Computed values

With r2SCAN with HSE06 band edges, we obtain for the V(Al) defect in Cu3GaAl2Se6 (space group C2, monoclinic) (Wyckoff site 2a, x = 0, y = 0.5, z = 0) (remark: further charges may be stable) an unpaired-electron count n_unp at a net charge of -2 of 1 and an unpaired-electron count n_unp at a net charge of -3 of 0.00.
With r2SCAN with HSE06 band edges, we obtain for the Zn(Li) defect in Li3Zn2SbO6 (space group C2/m, monoclinic) (4g (0, 0.33, 0)) (remark: further charges may be stable) an unpaired-electron count n_unp at a net charge of +1 of 0.00 and an unpaired-electron count n_unp at a net charge of 0 of 1.
Calculations on S on F's site in C32H22F10N2O6 (space group P-1) (site 2i at 0.26 0.74 0.56) with r2SCAN+rVV10 with HSE06 band edges yield an unpaired-electron count n_unp at a net charge of +1 of 0.00, an unpaired-electron count n_unp at a net charge of 0 of 1 and an unpaired-electron count n_unp at a net charge of -1 of 0.00.
With r2SCAN+rVV10 with HSE06 band edges, we obtain for interstitial F in PtOF2 (space group Pca21) an unpaired-electron count n_unp at a net charge of +1 of 0.00, an unpaired-electron count n_unp at a net charge of 0 of 1 and an unpaired-electron count n_unp at a net charge of -1 of 0.00.